| formula | case | functional | remark | result |
|---|---|---|---|---|
| gaseous ZrCp(NMe2)2 | name: (cyclopentadienyl)bis(dimethylamido)zirconium | ωB97X-D3(BJ) | - | Zr partial atomic charge (Hirshfeld) 0.43 e; cyclopentadienyl Hirshfeld charge q(Cp) -0.08 e; lowest Hirshfeld group charge among the N(CH3)2 ligands -0.19 e; highest Hirshfeld charge on an NMe2 ligand -0.16 e; Hirshfeld atomic spin population of zirconium 0.84; Hirshfeld spin density on the cyclopentadienyl ligand 0.11 |
| gaseous ZrEtCl⁺ | doublet, cation of: chloro(ethyl)zirconium | ωB97X-D3(BJ) | - | Zr partial atomic charge (Hirshfeld) 0.95 e; q_Hirshfeld(Et) 0.14 e; Cl partial atomic charge (Hirshfeld) -0.09 e; Hirshfeld atomic spin population of zirconium 0.94; ethyl group Hirshfeld spin population 0.04; Hirshfeld atomic spin population of chlorine 0.02 |
| gaseous ZrOF2⁺ | doublet, cation of: difluorooxozirconium | ωB97X-D3(BJ) | - | Zr partial atomic charge (Hirshfeld) 1.47 e; O partial atomic charge (Hirshfeld) -0.12 e; Hirshfeld charge q(F) per atom -0.18 e; Hirshfeld atomic spin population of zirconium 0.04; Hirshfeld atomic spin population of oxygen 0.94; unpaired spin population on each fluorine from Hirshfeld analysis 0.01 |
| gaseous Zr(OMe)2 | name: dimethoxozirconium | ωB97X-D3(BJ) | a ground state's spin is unsure | Zr partial atomic charge (Hirshfeld) 0.41 e; Hirshfeld q(OMe) per ligand -0.20 e |
| gaseous Zr(NMe2)(OH)⁺ | doublet, cation of: (dimethylamido)(hydroxo)zirconium | ωB97X-D3(BJ) | - | Zr partial atomic charge (Hirshfeld) 0.96 e; Hirshfeld charge on the NMe2 ligand 0.14 e; Hirshfeld charge on the OH ligand -0.10 e; Hirshfeld atomic spin population of zirconium 0.97; Hirshfeld spin population on the dimethylamido ligand 0.01; Hirshfeld spin population of the OH ligand 0.01 |
| gaseous ZrCl3(OCH2CF3)⁻ | doublet, anion of: trichloro(2,2,2-trifluoroethoxo)zirconium | ωB97X-D3(BJ) | - | Zr partial atomic charge (Hirshfeld) 0.41 e; Hirshfeld charge q(Cl) per atom -0.34 e; Hirshfeld charge on the 2,2,2-trifluoroethoxo ligand -0.37 e; Hirshfeld atomic spin population of zirconium 0.85; unpaired spin population on each chlorine from Hirshfeld analysis 0.04; Hirshfeld spin population on the 2,2,2-trifluoroethoxo ligand 0.03 |
| gaseous ZrMeCl2 | name: dichloro(methyl)zirconium | ωB97X-D3(BJ) | - | Zr partial atomic charge (Hirshfeld) 0.61 e; Hirshfeld charge of the methyl ligand -0.18 e; Hirshfeld charge q(Cl) per atom -0.22 e; Hirshfeld atomic spin population of zirconium 0.95; Hirshfeld spin population on the methyl ligand 0.02; unpaired spin population on each chlorine from Hirshfeld analysis 0.01 |
| gaseous Zr(OMe)3(SMe)⁻ | doublet, anion of: (methanethiolato)trimethoxozirconium | ωB97X-D3(BJ) | the ion is at best metastable | Zr partial atomic charge (Hirshfeld) 0.46 e; Hirshfeld q(OMe) per ligand -0.35 e; Hirshfeld charge on the methanethiolato ligand -0.40 e; Hirshfeld atomic spin population of zirconium 0.86; spin population on each methoxido ligand from Hirshfeld analysis 0.04; Hirshfeld spin population on the methanethiolato ligand 0.04 |
| gaseous Zr(OtBu)4⁻ | doublet, anion of: tetrakis(tert-butoxo)zirconium | ωB97X-D3(BJ) | the ion is at best metastable | Zr partial atomic charge (Hirshfeld) 0.57 e; Hirshfeld charge on each tert-butoxo ligand -0.39 e; Hirshfeld atomic spin population of zirconium 0.83; Hirshfeld spin population on each tert-butoxo ligand 0.04 |
| gaseous ZrMeF3⁺ | doublet, cation of: trifluoro(methyl)zirconium | ωB97X-D3(BJ) | - | Zr partial atomic charge (Hirshfeld) 1.21 e; Hirshfeld charge of the methyl ligand 0.38 e; Hirshfeld charge q(F) per atom -0.20 e; Hirshfeld atomic spin population of zirconium 0.21; Hirshfeld spin population on the methyl ligand 0.79; unpaired spin population on each fluorine from Hirshfeld analysis 0.00 |
| gaseous ZrFCl⁻ | doublet, anion of: chlorofluorozirconium | ωB97X-D3(BJ) | a ground state's spin is unsure | Zr partial atomic charge (Hirshfeld) -0.24 e; F partial atomic charge (Hirshfeld) -0.36 e; Cl partial atomic charge (Hirshfeld) -0.40 e; Hirshfeld atomic spin population of zirconium 0.99; Hirshfeld atomic spin population of fluorine 0.00; Hirshfeld atomic spin population of chlorine 0.01 |
| gaseous ZrF3 | name: zirconium trifluoride | ωB97X-D3(BJ) | - | Zr partial atomic charge (Hirshfeld) 0.85 e; Hirshfeld charge q(F) per atom -0.28 e; Hirshfeld atomic spin population of zirconium 0.97; unpaired spin population on each fluorine from Hirshfeld analysis 0.01 |
| gaseous Zr(vinyl)Cl3⁺ | doublet, cation of: trichloro(vinyl)zirconium | ωB97X-D3(BJ) | - | Zr partial atomic charge (Hirshfeld) 0.76 e; vinyl group Hirshfeld charge 0.46 e; Hirshfeld charge q(Cl) per atom -0.07 e; Hirshfeld atomic spin population of zirconium 0.09; spin population on the CH=CH2 group (Hirshfeld) 0.88; unpaired spin population on each chlorine from Hirshfeld analysis 0.01 |
| gaseous ZrF4(CO)⁺ | doublet, in loosely held pieces, cation of: carbonyltetrafluorozirconium | ωB97X-D3(BJ) | DFT may falsely share the charge between the ion's pieces | Zr partial atomic charge (Hirshfeld) 1.23 e; algebraically smallest Hirshfeld charge of an individual fluorine atom -0.20 e; max. Hirshfeld charge on one F atom -0.03 e; Hirshfeld atomic spin population of zirconium 0.02; lowest Hirshfeld spin population among the fluorine atoms 0.00; maximum Hirshfeld spin population on a single F atom 0.23 |
| gaseous Zr(NH2)(NMe2)⁻ | doublet, anion of: amido(dimethylamido)zirconium | ωB97X-D3(BJ) | - | Zr partial atomic charge (Hirshfeld) -0.27 e; Hirshfeld fragment charge of the amide (NH2) ligand -0.33 e; Hirshfeld charge on the NMe2 ligand -0.40 e; Hirshfeld atomic spin population of zirconium 0.98; Hirshfeld spin population on the NH2 ligand 0.00; Hirshfeld spin population on the dimethylamido ligand 0.01 |
| gaseous ZrF(NMe2) | name: (dimethylamido)fluorozirconium | ωB97X-D3(BJ) | a ground state's spin is unsure | Zr partial atomic charge (Hirshfeld) 0.46 e; F partial atomic charge (Hirshfeld) -0.31 e; Hirshfeld charge on the NMe2 ligand -0.15 e; Hirshfeld atomic spin population of zirconium 1.90; Hirshfeld atomic spin population of fluorine 0.02; Hirshfeld spin population on the dimethylamido ligand 0.08 |
| gaseous ZrCp2Me | name: bis(cyclopentadienyl)(methyl)zirconium | ωB97X-D3(BJ) | - | Zr partial atomic charge (Hirshfeld) 0.39 e; partial charge per Cp ligand (Hirshfeld) -0.06 e; Hirshfeld charge of the methyl ligand -0.27 e; Hirshfeld atomic spin population of zirconium 0.77; Hirshfeld spin population on each cyclopentadienyl ligand 0.11; Hirshfeld spin population on the methyl ligand 0.02 |
| gaseous ZrCl4(PMe3)⁻ | doublet, anion of: tetrachloro(trimethylphosphine)zirconium | ωB97X-D3(BJ) | - | Zr partial atomic charge (Hirshfeld) 0.29 e; algebraically smallest Hirshfeld charge of an individual chlorine atom -0.39 e; max. Hirshfeld charge on one Cl atom -0.31 e; Hirshfeld charge on the trimethylphosphine ligand 0.06 e; Hirshfeld atomic spin population of zirconium 0.75; lowest Hirshfeld spin population among the chlorine atoms 0.03 |
| gaseous Zr(SiCl3)Cl3⁻ | doublet, anion of: trichloro(trichlorosilyl)zirconium | ωB97X-D3(BJ) | - | Zr partial atomic charge (Hirshfeld) 0.34 e; Hirshfeld charge on the trichlorosilyl ligand -0.48 e; least positive Hirshfeld partial charge on a single terminal chlorine at the zirconium center -0.31 e; most positive Hirshfeld partial charge on a single terminal Cl at the Zr centre -0.27 e; Hirshfeld atomic spin population of zirconium 0.77; Hirshfeld spin population on the trichlorosilyl ligand 0.12 |
| gaseous ZrCl3(dmp)⁻ | doublet, anion of: trichloro(3-dimethylaminopropyl)zirconium | ωB97X-D3(BJ) | - | Zr partial atomic charge (Hirshfeld) 0.35 e; algebraically smallest Hirshfeld charge of an individual chlorine atom -0.37 e; max. Hirshfeld charge on one Cl atom -0.35 e; Hirshfeld charge on the 3-dimethylaminopropyl ligand -0.29 e; Hirshfeld atomic spin population of zirconium 0.79; lowest Hirshfeld spin population among the chlorine atoms 0.03 |
| gaseous ZrBr⁺ | triplet, cation of: zirconium monobromide | ωB97X-D3(BJ) | - | Zr partial atomic charge (Hirshfeld) 0.99 e; Br partial atomic charge (Hirshfeld) 0.01 e; Hirshfeld atomic spin population of zirconium 1.98; Hirshfeld atomic spin population of bromine 0.02 |
| gaseous ZrF3(NMe2)⁻ | doublet, anion of: (dimethylamido)trifluorozirconium | ωB97X-D3(BJ) | - | Zr partial atomic charge (Hirshfeld) 0.47 e; algebraically smallest Hirshfeld charge of an individual fluorine atom -0.37 e; max. Hirshfeld charge on one F atom -0.35 e; Hirshfeld charge on the NMe2 ligand -0.38 e; Hirshfeld atomic spin population of zirconium 0.90; unpaired spin population on each fluorine from Hirshfeld analysis 0.02 |
| gaseous ZrF4(PMe3)⁻ | doublet, anion of: tetrafluoro(trimethylphosphine)zirconium | ωB97X-D3(BJ) | the ion is at best metastable | Zr partial atomic charge (Hirshfeld) 0.39 e; algebraically smallest Hirshfeld charge of an individual fluorine atom -0.37 e; max. Hirshfeld charge on one F atom -0.36 e; Hirshfeld charge on the trimethylphosphine ligand 0.07 e; Hirshfeld atomic spin population of zirconium 0.77; lowest Hirshfeld spin population among the fluorine atoms 0.01 |
| gaseous Zr(OtBu)4 | name: tetrakis(tert-butoxo)zirconium | ωB97X-D3(BJ) | - | Zr partial atomic charge (Hirshfeld) 0.80 e; Hirshfeld charge on each tert-butoxo ligand -0.20 e |
| gaseous ZrCl2(OH)⁺ | singlet, cation of: dichloro(hydroxo)zirconium | ωB97X-D3(BJ) | - | Zr partial atomic charge (Hirshfeld) 1.14 e; Hirshfeld charge q(Cl) per atom -0.05 e; Hirshfeld charge on the OH ligand -0.05 e |
| gaseous ZrCp(NH2)3⁻ | doublet, anion of: triamido(cyclopentadienyl)zirconium | ωB97X-D3(BJ) | more diffuse functions might bind the anion more; the ion is at best metastable | Zr partial atomic charge (Hirshfeld) 0.41 e; cyclopentadienyl Hirshfeld charge q(Cp) -0.40 e; min. Hirshfeld charge, single NH2 ligand -0.35 e; maximum Hirshfeld group charge q(NH2) of an individual amido ligand -0.31 e; Hirshfeld atomic spin population of zirconium 0.68; Hirshfeld spin density on the cyclopentadienyl ligand 0.18 |
| gaseous ZrF3(NH2)⁺ | doublet, cation of: amidotrifluorozirconium | ωB97X-D3(BJ) | - | Zr partial atomic charge (Hirshfeld) 1.21 e; Hirshfeld charge q(F) per atom -0.21 e; Hirshfeld fragment charge of the amide (NH2) ligand 0.42 e; Hirshfeld atomic spin population of zirconium 0.04; unpaired spin population on each fluorine from Hirshfeld analysis 0.00; Hirshfeld spin population on the NH2 ligand 0.95 |
| gaseous ZrH(NHMe)3⁻ | doublet, anion of: hydridotris(methylamido)zirconium | ωB97X-D3(BJ) | the ion is at best metastable | Zr partial atomic charge (Hirshfeld) 0.36 e; Hirshfeld charge of the lone H atom attached to the central Zr atom -0.28 e; least positive Hirshfeld charge on one methylamido ligand -0.38 e; most positive Hirshfeld charge on one methylamido ligand -0.34 e; Hirshfeld atomic spin population of zirconium 0.77; Hirshfeld spin population ρ_spin of the single-atom H substituent on the central Zr 0.03 |
| gaseous ZrBr4⁺ | doublet, cation of: zirconium tetrabromide | ωB97X-D3(BJ) | - | Zr partial atomic charge (Hirshfeld) 0.65 e; algebraically smallest Hirshfeld charge of an individual bromine atom 0.01 e; max. Hirshfeld charge on one Br atom 0.16 e; Hirshfeld atomic spin population of zirconium -0.01; lowest Hirshfeld spin population among the bromine atoms 0.00; maximum Hirshfeld spin population on a single Br atom 0.50 |
| gaseous ZrMe4⁺ | doublet, cation of: tetramethylzirconium | ωB97X-D3(BJ) | - | Zr partial atomic charge (Hirshfeld) 0.87 e; least positive Hirshfeld charge on one methyl ligand -0.07 e; highest signed partial charge on one Me ligand (Hirshfeld partitioning) 0.34 e; Hirshfeld atomic spin population of zirconium 0.18; minimum stockholder (Hirshfeld) spin population summed over the atoms of one methyl ligand 0.00; max. Hirshfeld spin population per Me ligand 0.81 |
| gaseous ZrCl(OEt)⁺ | doublet, cation of: chloro(ethoxo)zirconium | ωB97X-D3(BJ) | - | Zr partial atomic charge (Hirshfeld) 1.06 e; Cl partial atomic charge (Hirshfeld) -0.09 e; Hirshfeld charge of the OEt ligand 0.03 e; Hirshfeld atomic spin population of zirconium 0.98; Hirshfeld atomic spin population of chlorine 0.01; ethoxy group spin population (Hirshfeld) 0.01 |
| gaseous Zr(CF3)Cl3⁺ | doublet, rearranged, cation of: trichloro(trifluoromethyl)zirconium | ωB97X-D3(BJ) | - | Zr partial atomic charge (Hirshfeld) 0.81 e; Hirshfeld charge q(Cl) per atom -0.06 e; Hirshfeld atomic spin population of zirconium 0.01; unpaired spin population on each chlorine from Hirshfeld analysis 0.00 |